[DFT-r2SCAN] BaMg4P in Cmmm: hyperbolic bandwidth = 0.22 eV, C*_ab = 8, lightness L* = 86, a* (redness/greenness) = 2, yellowness (b*) = 8, minimum ħω_p over polarizations = 0.72 eV
[DFT-r2SCAN] Ni6NbTe2 in I4mm, no. 107: hyperbolic bandwidth = 0.00 eV, C*_ab = 3, lightness L* = 80, a* (redness/greenness) = 2, yellowness (b*) = 2, minimum ħω_p over polarizations = 2.03 eV
[DFT-r2SCAN] MoTa2S6 in P3m1, no. 156: hyperbolic bandwidth = 0.33 eV, C*_ab = 13, lightness L* = 61, a* (redness/greenness) = 6, yellowness (b*) = -12, integrated solar absorptance A_sol of an optically flat surface = 61 %
[DFT-r2SCAN] NiZr2P2 in P63/mmc, no. 194: hyperbolic bandwidth = 0.00 eV, C*_ab = 12, lightness L* = 79, a* (redness/greenness) = -7, yellowness (b*) = 10, minimum ħω_p over polarizations = 2.31 eV
[DFT-r2SCAN] Ba2Pd4Sb2S in P-3m1: hyperbolic bandwidth = 0.19 eV, C*_ab = 16, lightness L* = 69, a* (redness/greenness) = 7, yellowness (b*) = 15, minimum ħω_p over polarizations = 0.41 eV
[r2SCAN+rVV10] Au2Mg2Ca3Te2 in R-3m, no. 166: hyperbolic bandwidth = 0.15 eV, C*_ab = 13, lightness L* = 77, a* (redness/greenness) = -3, yellowness (b*) = 12, minimum ħω_p over polarizations = 0.36 eV
[DFT-r2SCAN] InPt2S3 in P-3m1, no. 164: hyperbolic bandwidth = 0.00 eV, C*_ab = 4, lightness L* = 67, a* (redness/greenness) = -2, yellowness (b*) = -4, minimum ħω_p over polarizations = 2.35 eV
[DFT-r2SCAN] CuYO3 in P63/mmc, no. 194: hyperbolic bandwidth = 0.00 eV, C*_ab = 37, lightness L* = 65, a* (redness/greenness) = -11, yellowness (b*) = 35, integrated solar absorptance A_sol of an optically flat surface = 68 %
[DFT-r2SCAN] In2Cd2Ag4Pd in Fmmm, no. 69: hyperbolic bandwidth = 0.00 eV, C*_ab = 5, lightness L* = 86, a* (redness/greenness) = 4, yellowness (b*) = 3, minimum ħω_p over polarizations = 6.77 eV
[r2SCAN+rVV10] Mg2Pd3CuBi3 in P3m1: hyperbolic bandwidth = 0.00 eV, C*_ab = 11, lightness L* = 68, a* (redness/greenness) = 10, yellowness (b*) = -4, minimum ħω_p over polarizations = 4.37 eV
[DFT-r2SCAN] Cu2MgGe in Fm-3m, no. 225: hyperbolic bandwidth = 0.00 eV, C*_ab = 8, lightness L* = 83, a* (redness/greenness) = -1, yellowness (b*) = -8, minimum ħω_p over polarizations = 4.97 eV
[r2SCAN+rVV10] hexagonal Sb2Te: hyperbolic bandwidth = 0.00 eV, C*_ab = 3, lightness L* = 88, a* (redness/greenness) = 1, yellowness (b*) = -3, integrated solar absorptance A_sol of an optically flat surface = 31 %
[DFT-r2SCAN] Ag2Sb4Te3 in P-3m1: hyperbolic bandwidth = 0.00 eV, C*_ab = 4, lightness L* = 86, a* (redness/greenness) = 3, yellowness (b*) = -3, minimum ħω_p over polarizations = 5.15 eV
[DFT-r2SCAN] CaMgTl in P-62m: hyperbolic bandwidth = 0.11 eV, C*_ab = 5, lightness L* = 82, a* (redness/greenness) = 5, yellowness (b*) = -1, minimum ħω_p over polarizations = 3.19 eV
[DFT-r2SCAN] Pt3Ge in I4/mcm: hyperbolic bandwidth = 0.00 eV, C*_ab = 1, lightness L* = 80, a* (redness/greenness) = 1, yellowness (b*) = 0.00, minimum ħω_p over polarizations = 1.70 eV
[DFT-r2SCAN] Pd2As in Cmc21, no. 36: hyperbolic bandwidth = 0.00 eV, C*_ab = 2, lightness L* = 80, a* (redness/greenness) = 1, yellowness (b*) = 1, minimum ħω_p over polarizations = 2.89 eV